compound & case & theory & remark & result \\
\hline
hydroxylated α-Al2O3(0001) (15.3 bridging OH/nm²) & C atom (in C6H17HfN2O; bonded to 2 H, N and C; one of 2 alike) of the adsorbed product of the step O-Hf(NEtMe)3* + H2O → O-Hf(NEtMe)2(OH)* + HNEtMe (earlier: Hf(NEtMe)4 binds at O-H and loses NEtMe as HNEtMe), coverage 0.73 per nm² & r2SCAN ΔSCF on r2SCAN+rVV10 geometries & not checked against measurements; the product may have lower forms & C 1s binding energy shift relative to C bonded to 2 H, N and C in gas-phase Hf(NEtMe)4 -1.33 eV; initial-state part of the C 1s shift (relative to C bonded to 2 H, N and C in gaseous Hf(NEtMe)4) -0.66 eV; final-state (screening) part of the C 1s shift (relative to C bonded to 2 H, N and C in gaseous Hf(NEtMe)4) -0.67 eV \\
(2×2)-O_fcc/Ir(111) at θ_O = 0.25 & C atom (in C2H5; bonded to 3 H and C) of reacted AlEt3 (split into C4H10Al (on Ir and O) and C2H5 (on O)), coverage 0.98 per nm² & PBEsol ΔSCF on r2SCAN+rVV10 geometries & not checked against measurements; other products may be lower & core-level C 1s binding-energy shift (relative to C bonded to 3 H and C in gaseous AlEt3, after adding the adsorbate-free surface's work function) -0.58 eV \\
(2×1)-reconstructed Si0.5Ge0.5(100) with each dimer atom capped by a single H & C atom (in C2H5; bonded to 2 H and C, and to Si of the surface) of reacted AlEt3 (split into C4H10Al (on Ge) and C2H5 (on Si)), coverage 0.82 per nm² & r2SCAN ΔSCF on r2SCAN+rVV10 geometries & not checked against measurements; one random arrangement of the alloy; other products may be lower & C 1s CLS (ref. C bonded to 2 H, C and Al in AlEt3 gas) 0.12 eV; initial-state part of the C 1s shift (relative to C bonded to 2 H, C and Al in gaseous AlEt3) 2.08 eV; final-state (screening) part of the C 1s shift (relative to C bonded to 2 H, C and Al in gaseous AlEt3) -1.96 eV \\
amorphous HfO2 with 6.7 OH per nm² & C atom (bonded to 3 H and Al; 0.2 Å below the adsorbate-free surface's top heavy atom) of intact adsorbed AlMe2(OiPr), coverage 0.84 per nm² & PBEsol ΔSCF on r2SCAN+rVV10 geometries & not checked against measurements; one small patch, and a learned potential made the glass & C 1s BE shift from the gas-phase DMAI value for C with bonds to 3 H and Al -1.81 eV \\
Mo(110), with half a layer of O in threefold hollows (2×1) & C atom (bonded to 3 H and C; 2.9 Å above the adsorbate-free surface's top heavy atom) of intact adsorbed AlEt3, coverage 0.89 per nm² & RPBE ΔSCF on r2SCAN+rVV10 geometries & not checked against measurements; at best metastable, as a reacted form is lower & core-level C 1s binding-energy shift (relative to C bonded to 3 H and C in gaseous AlEt3, after adding the adsorbate-free surface's work function) -1.09 eV \\
α-cristobalite SiO2(101) with 4.9 single silanols per nm² & C atom (in C8H21HfO4; bonded to 3 H and C; C-C 1.52 Å; one of 2 alike) of reacted Hf(OEt)4 (turned into C8H21HfO4 (with H from the slab, on O)), coverage 0.61 per nm² & r2SCAN ΔSCF on r2SCAN+rVV10 geometries & not checked against measurements; other products may be lower & core-level C 1s binding-energy shift (relative to C bonded to 3 H and C in gaseous Hf(OEt)4) -0.62 eV; initial-state part of the C 1s shift (relative to C bonded to 3 H and C in gaseous Hf(OEt)4) 0.11 eV; final-state (screening) part of the C 1s shift (relative to C bonded to 3 H and C in gaseous Hf(OEt)4) -0.73 eV \\
Ru(0001)-(2×2) with 0.25 ML of O in hcp sites & C atom (in C14H17Ru; bonded to 2 H and 2 C; one of 2 alike) of the adsorbed product of the step Ru(EtCp)2 → C14H17Ru* + H* (Ru(EtCp)2 dissociates at a C-H bond of an ethyl's CH3), coverage 0.99 per nm² & PBEsol ΔSCF on r2SCAN+rVV10 geometries & not checked against measurements; the product may have lower forms & core-level C 1s binding-energy shift (relative to C bonded to 2 H and 2 C in gaseous Ru(EtCp)2, after adding the adsorbate-free surface's work function) -0.46 eV \\
SiO2 on a 4H-SiC(11-20) substrate & C atom (bonded to 4 Si at 1.85 to 1.92 Å; 3.1 Å from the defect's centre; 5.3 Å into the 4H-SiC from the interface) at a C vacancy (charge +2; 3.8 Å into the 4H-SiC from the interface) in a stack & HSE06 ΔSCF & atoms' shifts narrowly missed their lab check; one small model of the interface & C 1s binding energy shift with respect to the same atom without the defect 1.03 eV \\
amorphous InGaZnO4 surface at a coverage of 6.9 OH per nm² & C atom (bonded to 2 H, C and Al; one of 3 alike) of intact adsorbed AlEt3, coverage 0.86 per nm² & r2SCAN ΔSCF on r2SCAN+rVV10 geometries & not checked against measurements; one small patch, and a learned potential made the glass; the surface is metastable, as it has a lower form; at best metastable, as a reacted form is lower & C 1s CLS (ref. C bonded to 2 H, C and Al in AlEt3 gas) -1.52 eV; initial-state part of the C 1s shift (relative to C bonded to 2 H, C and Al in gaseous AlEt3) -0.64 eV; final-state (screening) part of the C 1s shift (relative to C bonded to 2 H, C and Al in gaseous AlEt3) -0.88 eV \\
GaN(0001) with H2O adsorbed on a quarter of the first-layer Ga atoms and OH on all the others & C atom (in C3H9Si; bonded to 3 H and Si; one of 3 alike) of the adsorbed product of the step O-H* + SiMe3(NMe2) → O-SiMe3* + HNMe2, coverage 0.95 per nm² & PBEsol ΔSCF on r2SCAN+rVV10 geometries & not checked against measurements; the slab has an unscreened polarization field; the surface is metastable, as it has a lower form; the product may have lower forms & C 1s core-level shift relative to C bonded to 3 H and one Si in gas-phase SiMe3(NMe2) -0.97 eV \\
β-trisilicon tetranitride & substitutional carbon on the nitrogen site (CN), charge +1, on the N site with 3 Si at 1.73 Å, atom: C with 1 N at 1.73 Å and 3 Si at 1.90 Å, part of the defect & HSE06 ΔSCF on r2SCAN geometries & such values missed their lab check & C 1s XPS chemical shift vs. C on the Si site (q = 0) -4.50 eV \\
bare (100) face of TiN & C atom (in C2F3O2; bonded to 3 F and C) of reacted CF3COOH (split into C2F3O2 (on Ti) and H (on N)), coverage 0.86 per nm² & r2SCAN ΔSCF on r2SCAN+rVV10 geometries & not checked against measurements; other products may be lower; a charge-transfer final state, so the main line may lie higher & C 1s core-level shift relative to C bonded to 3 F and one C in gas-phase CF3COOH after adding the work function of the adsorbate-free surface -3.84 eV; final-state relaxation component of the C 1s chemical shift referenced to C bonded to 3 F and C in the free CF3COOH molecule after adding the work function of the surface without the adsorbate -2.65 eV \\
diamond (carbon) & indium at a substitutional site (InC), charge -1, atom: C with 3 C at 1.49 Å and 1 In at 1.90 Å, 1.9 Å from the defect & PBEsol ΔSCF on r2SCAN geometries & such values missed their lab check & C 1s core-electron binding energy shift (ΔCEBE) relative to the pristine lattice -2.90 eV \\
Si(100)-(2×1), with one OH and one H on each dimer, and every OH on the same side of the row & C atom (in C2HF3O2; bonded to 3 F and C) of reacted CF3COOH (inserted into a surface Si-Si bond), coverage 0.85 per nm² & r2SCAN ΔSCF on r2SCAN+rVV10 geometries & not checked against measurements; other products may be lower; less sure, as electrons probably drifted into a level that the hole pulls down & C 1s XPS chemical shift referenced to the C atom bonded to C and 3 F in the free CF3COOH molecule -2.51 eV; core-hole screening contribution to the C 1s binding energy shift with respect to C bound to 3 F and another C in gaseous CF3COOH -1.83 eV \\
distorted cubic TaN(100) without adsorbates & C atom (bonded to O and 2 C) of intact adsorbed acetylacetone (enol), coverage 0.65 per nm² & RPBE ΔSCF on r2SCAN+rVV10 geometries & not checked against measurements; the thin slab distorts; the surface is metastable, as it has a lower form; the slab is probably too thin, so it may be 0.4 eV off; at best metastable, as a reacted form is lower & core-level C 1s binding-energy shift (relative to C bonded to O and 2 C in gaseous Hacac, 1.25, 1.43 and 1.50 Å from its heavy neighbours, after adding the adsorbate-free surface's work function) -3.28 eV \\
hydroxylated wurtzite ZnO(0001), with 5.6 bridging OH per nm² & C atom (in C2H6Al; bonded to 3 H and Al; C-Al 1.96 Å) of reacted AlMe2Cl (split into C2H6Al (on O) and Cl (on Zn)), coverage 0.92 per nm² & PBEsol ΔSCF on r2SCAN+rVV10 geometries & not checked against measurements; the slab has an unscreened polarization field; other products may be lower & shift in C 1s binding energy from that of C bonded to 3 H and Al in gas-phase dimethylaluminum chloride (DMAC) -3.56 eV \\